AgCdInS₃ in #8 by HSE06 + spin-orbit coupling -> Seebeck coefficient along the most conductive principal axis at 900 K without doping -152 μV K⁻¹, Seebeck coefficient α without doping (second most conductive axis, T = 900 K) -595 μV K⁻¹, Seebeck coefficient S of the undoped material at 900 K along the principal axis of lowest conductivity -742 μV K⁻¹
Cu₂CdSiSe₄ in #121 by HSE06 + spin-orbit coupling -> undoped thermopower at 900 K with ∇T along a -533 μV K⁻¹, S_c (undoped, 900 K) -529 μV K⁻¹
AgAuS in #11 by r2SCAN + spin-orbit coupling (remark: The undoped crystal's own electrons and holes change the coefficient by 10 μV/K or more up to 10¹⁸ per cm³ at 600 K and up to 10¹⁹ at 900 K, and the second set's often at heavier doping and lower temperature too. Those values, of which some even have their sign reversed, hang on the gap, and on giving electrons and holes the same relaxation time. r2SCAN usually makes a gap too narrow. HSE06 gives these bands a gap of 0.75 eV) -> intrinsic thermopower at room temperature -223 μV K⁻¹, intrinsic thermopower at 600 K -134 μV K⁻¹, intrinsic thermopower at 900 K -100 μV K⁻¹
AgIn₂SbTe₂ in #36 by r2SCAN + spin-orbit coupling (remark: The undoped crystal's own electrons and holes change the coefficient by 10 μV/K or more up to 10¹⁸ per cm³ at 300 K, up to 10¹⁹ at 600 K and up to 10²⁰ at 900 K, and the second set's often at heavier doping and lower temperature too. Those values, of which some even have their sign reversed, hang on the gap, and on giving electrons and holes the same relaxation time. r2SCAN usually makes a gap too narrow. HSE06 gives these bands a gap of 0.35 eV) -> undoped thermopower at room temperature with ∇T along a -329 μV K⁻¹, undoped thermopower at 600 K with ∇T along a -221 μV K⁻¹, undoped thermopower at 900 K with ∇T along a -241 μV K⁻¹, intrinsic Seebeck coefficient along the b axis at room temperature -190 μV K⁻¹, intrinsic Seebeck coefficient along the b axis at 600 K -143 μV K⁻¹, intrinsic Seebeck coefficient along the b axis at 900 K -164 μV K⁻¹
Ag₂ZnSiSe₄ in #82 by r2SCAN + spin-orbit coupling -> undoped thermopower at 900 K with ∇T along a -559 μV K⁻¹, S_c (undoped, 900 K) -626 μV K⁻¹
In₄SiS₄ in #9 by r2SCAN + spin-orbit coupling (remark: The undoped crystal's own electrons and holes change the coefficient by 10 μV/K or more up to 10¹⁸ per cm³ at 900 K, and the second set's often at heavier doping and lower temperature too. Those values hang on the gap, and on giving electrons and holes the same relaxation time. r2SCAN usually makes a gap too narrow. HSE06 gives these bands a gap of 1.18 eV) -> Seebeck coefficient along the most conductive principal axis at 600 K without doping 391 μV K⁻¹, Seebeck coefficient along the most conductive principal axis at 900 K without doping 280 μV K⁻¹, Seebeck coefficient α without doping (second most conductive axis, T = 600 K) -292 μV K⁻¹, Seebeck coefficient α without doping (second most conductive axis, T = 900 K) -227 μV K⁻¹, Seebeck coefficient S of the undoped material at 600 K along the principal axis of lowest conductivity -157 μV K⁻¹, Seebeck coefficient S of the undoped material at 900 K along the principal axis of lowest conductivity -129 μV K⁻¹
Cu2SnSe2S in Cmc21 by r2SCAN + spin-orbit coupling (remark: The undoped crystal's own electrons and holes change the coefficient by 10 μV/K or more up to 10¹⁹ per cm³ at 300 K, up to 10²⁰ at 600 K and up to 10²⁰ at 900 K, and the second set's often at heavier doping and lower temperature too. Those values, of which some even have their sign reversed, hang on the gap, and on giving electrons and holes the same relaxation time. r2SCAN usually makes a gap too narrow. HSE06 gives these bands a gap of 0.43 eV) -> intrinsic thermopower at room temperature -78 μV K⁻¹, intrinsic thermopower at 600 K -75 μV K⁻¹, intrinsic thermopower at 900 K -69 μV K⁻¹
MgNb2O4 in Pbcm by r2SCAN + spin-orbit coupling -> intrinsic thermopower at 900 K 230 μV K⁻¹
Zn(NH₃)₂Se₄ in #4 by HSE06 + spin-orbit coupling -> intrinsic thermopower at 900 K -696 μV K⁻¹
AgInTeSe in #24 by HSE06 + spin-orbit coupling -> undoped thermopower at 600 K with ∇T along a -499 μV K⁻¹, undoped thermopower at 900 K with ∇T along a -332 μV K⁻¹, intrinsic Seebeck coefficient along the b axis at 600 K -488 μV K⁻¹, intrinsic Seebeck coefficient along the b axis at 900 K -320 μV K⁻¹, S_c (undoped, 600 K) -504 μV K⁻¹, S_c (undoped, 900 K) -338 μV K⁻¹
BiSnBS₄ in #4 by HSE06 + spin-orbit coupling -> intrinsic thermopower at 900 K 172 μV K⁻¹
Y₅ScN₆ in #12 by r2SCAN + spin-orbit coupling (remark: The undoped crystal's own electrons and holes change the coefficient by 10 μV/K or more up to 10¹⁸ per cm³ at 600 K and up to 10¹⁹ at 900 K, and the second set's often at heavier doping and lower temperature too. Those values, of which some even have their sign reversed, hang on the gap, and on giving electrons and holes the same relaxation time. r2SCAN usually makes a gap too narrow. HSE06 gives these bands a gap of 1.05 eV) -> Seebeck coefficient S of the undoped material at room temperature along the principal axis of lowest conductivity -374 μV K⁻¹, Seebeck coefficient S of the undoped material at 600 K along the principal axis of lowest conductivity -207 μV K⁻¹, Seebeck coefficient S of the undoped material at 900 K along the principal axis of lowest conductivity -144 μV K⁻¹
In2Se3 in Cc by r2SCAN + spin-orbit coupling (remark: The undoped crystal's own electrons and holes change the coefficient by 10 μV/K or more up to 10¹⁸ per cm³ at 900 K, and the second set's often at heavier doping and lower temperature too. Those values hang on the gap, and on giving electrons and holes the same relaxation time. r2SCAN usually makes a gap too narrow. HSE06 gives these bands a gap of 1.43 eV) -> intrinsic thermopower at 600 K -604 μV K⁻¹, intrinsic thermopower at 900 K -436 μV K⁻¹
DyIrSi₃ in #107 by HSE06 -> intrinsic thermopower at room temperature 2 μV K⁻¹, intrinsic thermopower at 600 K 4 μV K⁻¹, intrinsic thermopower at 900 K 5 μV K⁻¹
ZnGa2TeSe3 in P1 by r2SCAN + spin-orbit coupling -> Seebeck coefficient along the most conductive principal axis at 900 K without doping -258 μV K⁻¹, Seebeck coefficient α without doping (second most conductive axis, T = 900 K) -687 μV K⁻¹, Seebeck coefficient S of the undoped material at 900 K along the principal axis of lowest conductivity -776 μV K⁻¹
ZrSe₅ in #63 by HSE06 + spin-orbit coupling -> undoped thermopower at room temperature with ∇T along a -74 μV K⁻¹, undoped thermopower at 600 K with ∇T along a -58 μV K⁻¹, undoped thermopower at 900 K with ∇T along a -59 μV K⁻¹, intrinsic Seebeck coefficient along the b axis at room temperature 61 μV K⁻¹, intrinsic Seebeck coefficient along the b axis at 600 K 58 μV K⁻¹, intrinsic Seebeck coefficient along the b axis at 900 K 62 μV K⁻¹
Zr2SeS3 in C2/m by r2SCAN + spin-orbit coupling (remark: The undoped crystal's own electrons and holes change the coefficient by 10 μV/K or more up to 10¹⁹ per cm³ at 900 K, and the second set's often at heavier doping and lower temperature too. Those values hang on the gap, and on giving electrons and holes the same relaxation time. r2SCAN usually makes a gap too narrow. HSE06 gives these bands a gap of 1.26 eV) -> Seebeck coefficient along the most conductive principal axis at 600 K without doping -90 μV K⁻¹, Seebeck coefficient along the most conductive principal axis at 900 K without doping -113 μV K⁻¹, Seebeck coefficient α without doping (second most conductive axis, T = 600 K) -371 μV K⁻¹, Seebeck coefficient α without doping (second most conductive axis, T = 900 K) -290 μV K⁻¹, Seebeck coefficient S of the undoped material at 600 K along the principal axis of lowest conductivity -64 μV K⁻¹, Seebeck coefficient S of the undoped material at 900 K along the principal axis of lowest conductivity -44 μV K⁻¹
CdGaPS in R3m by r2SCAN + spin-orbit coupling -> intrinsic thermopower at 900 K -546 μV K⁻¹
SrAg₂Te₂ in #164 by HSE06 + spin-orbit coupling -> intrinsic thermopower at 900 K -448 μV K⁻¹
Ca₂Ni₃O₈ in #12 by r2SCAN+U + spin-orbit coupling (remark: The undoped crystal's own electrons and holes change the coefficient by 10 μV/K or more up to 10¹⁹ per cm³ at 900 K, and the second set's often at heavier doping and lower temperature too. Those values hang on the gap, and on giving electrons and holes the same relaxation time. HSE06 gives these bands a gap of 2.47 eV) -> Seebeck coefficient along the most conductive principal axis at 600 K without doping -480 μV K⁻¹, Seebeck coefficient along the most conductive principal axis at 900 K without doping -390 μV K⁻¹, Seebeck coefficient α without doping (second most conductive axis, T = 600 K) 145 μV K⁻¹, Seebeck coefficient α without doping (second most conductive axis, T = 900 K) 71 μV K⁻¹, Seebeck coefficient S of the undoped material at 600 K along the principal axis of lowest conductivity -782 μV K⁻¹, Seebeck coefficient S of the undoped material at 900 K along the principal axis of lowest conductivity -374 μV K⁻¹
Mg3Cu2Zn2P4 in P-3m1 by HSE06 + spin-orbit coupling -> intrinsic thermopower at room temperature -6 μV K⁻¹, intrinsic thermopower at 600 K -4 μV K⁻¹, intrinsic thermopower at 900 K -7 μV K⁻¹
Sr₂NbO₃N in #63 by HSE06 + spin-orbit coupling -> undoped thermopower at 900 K with ∇T along a -196 μV K⁻¹, intrinsic Seebeck coefficient along the b axis at 900 K -431 μV K⁻¹, S_c (undoped, 900 K) -156 μV K⁻¹
indium(III) telluride (In₂Te₃) in #9 by r2SCAN + spin-orbit coupling (remark: The undoped crystal's own electrons and holes change the coefficient by 10 μV/K or more up to 10¹⁸ per cm³ at 900 K, and the second set's often at heavier doping and lower temperature too. Those values hang on the gap, and on giving electrons and holes the same relaxation time. r2SCAN usually makes a gap too narrow. HSE06 gives these bands a gap of 1.03 eV) -> Seebeck coefficient along the most conductive principal axis at 600 K without doping -94 μV K⁻¹, Seebeck coefficient along the most conductive principal axis at 900 K without doping -16 μV K⁻¹, Seebeck coefficient α without doping (second most conductive axis, T = 600 K) -484 μV K⁻¹, Seebeck coefficient α without doping (second most conductive axis, T = 900 K) -293 μV K⁻¹, Seebeck coefficient S of the undoped material at 600 K along the principal axis of lowest conductivity -621 μV K⁻¹, Seebeck coefficient S of the undoped material at 900 K along the principal axis of lowest conductivity -484 μV K⁻¹
Ba₂SrBN₃ in #123 by r2SCAN + spin-orbit coupling (remark: The undoped crystal's own electrons and holes change the coefficient by 10 μV/K or more up to 10¹⁸ per cm³ at 900 K, and the second set's often at heavier doping and lower temperature too. Those values hang on the gap, and on giving electrons and holes the same relaxation time. r2SCAN usually makes a gap too narrow. HSE06 gives these bands a gap of 1.80 eV) -> intrinsic thermopower at 600 K -244 μV K⁻¹, intrinsic thermopower at 900 K -166 μV K⁻¹